Al3Sc (#221), isolated 3.07 nm thick (111) slab, 13 atomic planes, ordered array of 3.5 F adatoms per nm² on the upper surface, at 300 K, current flow in the [1-21] direction; RPBE on rescaled r2SCAN geometries (remark: not checked against measurements); width-normalized ballistic conductance: 13.8 G₀/nm; conductance per unit cross-section in the ballistic limit: 0.346 ×10¹⁵ S/m²; ballistic conductance per unit area normalised by its bulk value: 0.621; conductivity relative to bulk at the same constant relaxation time: 0.403; ballistic conductance ratio G/G_clean (same crystallographic direction): 0.946
ZrSi2 (#63), isolated 1.83 nm thick (001) slab, 10 atomic layers thick, [1-10] transport direction, T = 300 K; r2SCAN (remark: not checked against measurements); width-normalized ballistic conductance: 4.25 G₀/nm; conductance per unit cross-section in the ballistic limit: 0.180 ×10¹⁵ S/m²; ballistic conductance per unit area normalised by its bulk value: 0.796; conductivity relative to bulk at the same constant relaxation time: 0.492
WC (P-6m2), free-standing 1.28 nm thick (0001) film, 9 atomic layers, both faces W-terminated, with 6.8 Cl atoms/nm² adsorbed in an ordered layer on the top face, 300 K, current along [1-100]; PBEsol + non-self-consistent spin-orbit coupling on rescaled r2SCAN geometries (remark: not checked against measurements; the adsorbed atoms are so close that they probably repel and overlap); width-normalized ballistic conductance: 6.43 G₀/nm; conductance per unit cross-section in the ballistic limit: 0.391 ×10¹⁵ S/m²; ballistic conductance per unit area normalised by its bulk value: 1.31; conductivity relative to bulk at the same constant relaxation time: 1.06; ballistic conductance ratio G/G_clean (same crystallographic direction): 0.912
IrSi (Pnma), free-standing 1.26 nm thick (001) film, 16 atomic layers, both faces Si-terminated and cut 0.89 Å above the next Ir layer, 300 K, current along [100]; PBEsol + non-self-consistent spin-orbit coupling on rescaled r2SCAN geometries (remark: not checked against measurements); width-normalized ballistic conductance: 3.23 G₀/nm; conductance per unit cross-section in the ballistic limit: 0.200 ×10¹⁵ S/m²; ballistic conductance per unit area normalised by its bulk value: 1.04; conductivity relative to bulk at the same constant relaxation time: 0.733
HfN (#225), isolated 2.25 nm thick (100) slab, 10 atomic layers thick, [001] transport direction, T = 300 K; PBEsol + non-self-consistent spin-orbit coupling on rescaled r2SCAN geometries (remark: not checked against measurements); ballistic-limit G/W (chemical potential shift Δμ = -0.2 eV): 26.2 G₀/nm; ballistic-limit G/W (chemical potential shift Δμ = -0.1 eV): 26.4 G₀/nm; ballistic-limit G/W (chemical potential shift Δμ = +0.1 eV): 27.7 G₀/nm; ballistic-limit G/W (chemical potential shift Δμ = +0.2 eV): 27.6 G₀/nm
Cu2Al3 (#164), isolated 0.2 nm thick (11-20) slab, 1 monolayer, 300 K, transport along [1-100]; RPBE on rescaled r2SCAN geometries (remark: not checked against measurements); width-normalized ballistic conductance: 2.54 G₀/nm; conductance per unit cross-section in the ballistic limit: 0.941 ×10¹⁵ S/m²; ballistic conductance per unit area normalised by its bulk value: 1.52; conductivity relative to bulk at the same constant relaxation time: 1.15
ScAl (Pm-3m), free-standing 2.87 nm thick (100) film, 17 atomic layers, both faces Al-terminated, 300 K, current along [011]; r2SCAN (remark: not checked against measurements); width-normalized ballistic conductance: 14.1 G₀/nm; conductance per unit cross-section in the ballistic limit: 0.382 ×10¹⁵ S/m²; ballistic conductance per unit area normalised by its bulk value: 0.987; conductivity relative to bulk at the same constant relaxation time: 0.910
Ni (Fm-3m), free-standing 0.73 nm thick (110) film, 6 atomic layers, 300 K, current along [001]; r2SCAN on rescaled PBEsol geometries (remark: not checked against measurements); width-normalized ballistic conductance: 12.9 G₀/nm; conductance per unit cross-section in the ballistic limit: 1.35 ×10¹⁵ S/m²; ballistic conductance per unit area normalised by its bulk value: 0.803; conductivity relative to bulk at the same constant relaxation time: 0.786; ratio of majority-spin to total ballistic conductance: 35 %
CoSi (#198), isolated 1.77 nm thick (111) slab, asymmetric slab of 28 atomic layers, Co-terminated top surface cut 0.71 Å above the next Si layer, T = 300 K, transport along [1-21]; PBEsol on rescaled r2SCAN geometries (remark: not checked against measurements; functionals differ widely on its moments); width-normalized ballistic conductance: 4.02 G₀/nm; conductance per unit cross-section in the ballistic limit: 0.176 ×10¹⁵ S/m²; ballistic conductance per unit area normalised by its bulk value: 2.29; conductivity relative to bulk at the same constant relaxation time: 1.47; ratio of majority-spin to total ballistic conductance: 37 %
Pd2Si (#189), isolated 1.25 nm thick (0001) slab, atomic layers: 7, termination: Pd/Si on both faces, cut 1.75 Å above the next Pd/Si layer, temperature: 300 K, transport direction: [1-100]; r2SCAN (remark: not checked against measurements); width-normalized ballistic conductance: 4.04 G₀/nm; conductance per unit cross-section in the ballistic limit: 0.251 ×10¹⁵ S/m²; ballistic conductance per unit area normalised by its bulk value: 0.717; conductivity relative to bulk at the same constant relaxation time: 0.827
Pt (Fm-3m), free-standing 1.13 nm thick (111) film, 5 atomic layers, with 7.5 F atoms/nm² adsorbed in an ordered layer on the top face, 300 K, current along [1-21]; RPBE on rescaled PBEsol geometries (remark: not checked against measurements); width-normalized ballistic conductance: 22.1 G₀/nm; conductance per unit cross-section in the ballistic limit: 1.48 ×10¹⁵ S/m²; ballistic conductance per unit area normalised by its bulk value: 0.726; conductivity relative to bulk at the same constant relaxation time: 0.493; ballistic conductance ratio G/G_clean (same crystallographic direction): 0.836
HfSi2 (Cmcm), free-standing 0.97 nm thick (010) film, 6 atomic layers, both faces Si-terminated and cut 2.10 Å above the next Hf layer, 300 K, current along [001]; r2SCAN (remark: not checked against measurements); ballistic-limit G/W (chemical potential shift Δμ = -0.2 eV): 10.6 G₀/nm; ballistic-limit G/W (chemical potential shift Δμ = -0.1 eV): 11.1 G₀/nm; ballistic-limit G/W (chemical potential shift Δμ = +0.1 eV): 9.52 G₀/nm; ballistic-limit G/W (chemical potential shift Δμ = +0.2 eV): 8.40 G₀/nm
W (Im-3m), free-standing 4.94 nm thick (110) film, 22 atomic layers, 300 K, current along [001]; PBEsol + non-self-consistent spin-orbit coupling on rescaled r2SCAN geometries (remark: not checked against measurements); ballistic-limit G/W (chemical potential shift Δμ = -0.2 eV): 56.0 G₀/nm; ballistic-limit G/W (chemical potential shift Δμ = -0.1 eV): 57.2 G₀/nm; ballistic-limit G/W (chemical potential shift Δμ = +0.1 eV): 62.2 G₀/nm; ballistic-limit G/W (chemical potential shift Δμ = +0.2 eV): 67.1 G₀/nm
Al3Hf (#139), isolated 0.94 nm thick (112) slab, D0₂₂ structure, 4 atomic layers, 300 K, current along [1-10]; RPBE on rescaled r2SCAN geometries (remark: not checked against measurements); width-normalized ballistic conductance: 4.32 G₀/nm; conductance per unit cross-section in the ballistic limit: 0.352 ×10¹⁵ S/m²; ballistic conductance per unit area normalised by its bulk value: 0.775; conductivity relative to bulk at the same constant relaxation time: 0.385
AuAl2 (#225), isolated 0.69 nm thick (111) slab, atomic layers: 6, termination: Al on Au (both faces), unrelaxed first interlayer spacing: 0.87 Å, temperature: 300 K, current direction: [1-21]; RPBE on rescaled r2SCAN geometries (remark: not checked against measurements); ballistic-limit G/W (chemical potential shift Δμ = -0.2 eV): 6.83 G₀/nm; ballistic-limit G/W (chemical potential shift Δμ = -0.1 eV): 5.91 G₀/nm; ballistic-limit G/W (chemical potential shift Δμ = +0.1 eV): 7.60 G₀/nm; ballistic-limit G/W (chemical potential shift Δμ = +0.2 eV): 6.68 G₀/nm
Pt2Si (#139), isolated 1.43 nm thick (112) slab, 7 atomic layers thick, [11-1] transport direction, T = 300 K; RPBE on rescaled r2SCAN geometries (remark: not checked against measurements); width-normalized ballistic conductance: 11.2 G₀/nm; conductance per unit cross-section in the ballistic limit: 0.602 ×10¹⁵ S/m²; ballistic conductance per unit area normalised by its bulk value: 0.768; conductivity relative to bulk at the same constant relaxation time: 0.593
NbP (I41md), free-standing 1.09 nm thick (112) film, 10 atomic layers, unlike faces with the top one Nb-terminated, with 3.4 Cl atoms/nm² adsorbed in an ordered layer on the top face, 300 K, current along [1-10]; r2SCAN (remark: not checked against measurements; magnetic here, unlike the bulk, perhaps spuriously; functionals differ widely on its moments); ballistic-limit G/W (chemical potential shift Δμ = -0.2 eV): 1.50 G₀/nm; ballistic-limit G/W (chemical potential shift Δμ = -0.1 eV): 1.95 G₀/nm; ballistic-limit G/W (chemical potential shift Δμ = +0.1 eV): 2.55 G₀/nm; ballistic-limit G/W (chemical potential shift Δμ = +0.2 eV): 3.15 G₀/nm
NbAs (#109), isolated 1.81 nm thick (112) slab, asymmetric slab of 16 atomic layers, Nb-terminated top surface, T = 300 K, transport along [1-10]; PBEsol on rescaled r2SCAN geometries (remark: not checked against measurements; functionals differ widely on its moments); width-normalized ballistic conductance: 3.41 G₀/nm; conductance per unit cross-section in the ballistic limit: 0.147 ×10¹⁵ S/m²; ballistic conductance per unit area normalised by its bulk value: 2.39; conductivity relative to bulk at the same constant relaxation time: 0.876; ratio of majority-spin to total ballistic conductance: 43 %
Al3Ti (#139), isolated 3.21 nm thick (001) slab, D0₂₂ structure, 15 atomic layers, Al-terminated on both faces, 300 K, current along [110]; PBEsol on rescaled r2SCAN geometries (remark: not checked against measurements); ballistic-limit G/W (chemical potential shift Δμ = -0.2 eV): 18.6 G₀/nm; ballistic-limit G/W (chemical potential shift Δμ = -0.1 eV): 16.8 G₀/nm; ballistic-limit G/W (chemical potential shift Δμ = +0.1 eV): 15.1 G₀/nm; ballistic-limit G/W (chemical potential shift Δμ = +0.2 eV): 14.4 G₀/nm
W2N (#141), isolated 1.18 nm thick (001) slab, 18 atomic layers, both faces W-terminated and cut 0.14 Å above the next N layer, T = 300 K, current along the less conductive in-plane <100> axis; PBEsol on rescaled r2SCAN geometries (remark: not checked against measurements); width-normalized ballistic conductance: 8.91 G₀/nm; conductance per unit cross-section in the ballistic limit: 0.588 ×10¹⁵ S/m²; ballistic conductance per unit area normalised by its bulk value: 0.641; conductivity relative to bulk at the same constant relaxation time: 0.451
OsSi (#221), isolated 0.21 nm thick (110) slab, 1 monolayer, 300 K, transport along [001]; r2SCAN (remark: not checked against measurements; magnetic here, unlike the bulk, perhaps spuriously); width-normalized ballistic conductance: 3.31 G₀/nm; conductance per unit cross-section in the ballistic limit: 1.23 ×10¹⁵ S/m²; ballistic conductance per unit area normalised by its bulk value: 2.85; conductivity relative to bulk at the same constant relaxation time: 1.60; ratio of majority-spin to total ballistic conductance: 42 %
Ta2N (#164), isolated 3.92 nm thick (0001) slab, atomic layers: 24, termination: Ta on N (both faces), unrelaxed first interlayer spacing: 1.26 Å, temperature: 300 K, current direction: [11-20]; RPBE on rescaled r2SCAN geometries (remark: not checked against measurements); ballistic-limit G/W (chemical potential shift Δμ = -0.2 eV): 29.8 G₀/nm; ballistic-limit G/W (chemical potential shift Δμ = -0.1 eV): 25.5 G₀/nm; ballistic-limit G/W (chemical potential shift Δμ = +0.1 eV): 29.2 G₀/nm; ballistic-limit G/W (chemical potential shift Δμ = +0.2 eV): 29.8 G₀/nm
Os (P63/mmc), free-standing 0.65 nm thick (0001) film, 3 atomic layers, with 7.7 N atoms/nm² adsorbed in an ordered layer on the top face, 300 K, current along [1-100]; PBEsol + non-self-consistent spin-orbit coupling on rescaled r2SCAN geometries (remark: not checked against measurements); width-normalized ballistic conductance: 10.3 G₀/nm; conductance per unit cross-section in the ballistic limit: 1.23 ×10¹⁵ S/m²; ballistic conductance per unit area normalised by its bulk value: 1.13; conductivity relative to bulk at the same constant relaxation time: 0.663; ballistic conductance ratio G/G_clean (same crystallographic direction): 0.846
Nb (Im-3m), free-standing 1.82 nm thick (111) film, 19 atomic layers, 300 K, current along [10-1]; RPBE on rescaled r2SCAN geometries (remark: not checked against measurements; functionals differ widely on its moments); ballistic-limit G/W (chemical potential shift Δμ = -0.2 eV): 20.3 G₀/nm; ballistic-limit G/W (chemical potential shift Δμ = -0.1 eV): 16.9 G₀/nm; ballistic-limit G/W (chemical potential shift Δμ = +0.1 eV): 14.0 G₀/nm; ballistic-limit G/W (chemical potential shift Δμ = +0.2 eV): 13.3 G₀/nm